Calculations on 4H-SiC (space group P6₃mc) in which Mn replaces 6.25% of the Si atoms (3.0×10²¹ cm⁻³) (neutral dopant in a periodic supercell, quasi-cubic site with 4 C neighbors, undoped r2SCAN lattice parameters, 3m site symmetry, without SOC) with TASK on r²SCAN geometries (remark: not checked against measurements; another form is close in energy, and other methods may prefer it) yield a calculated centroid of the second-lowest majority-spin Mn-d-derived gap state relative to E_VBM of 1.93 eV, a calculated bottom of the second-lowest majority-spin Mn d level in the gap (above the valence band edge) of 1.67 eV, a calculated top of the second-lowest majority-spin Mn d level in the gap (above the valence band edge) of 2.22 eV, a second-lowest majority-spin Mn-d gap level occupancy of 0.0 % and a share on Mn of the second-lowest majority-spin Mn d level in the gap of 42 %.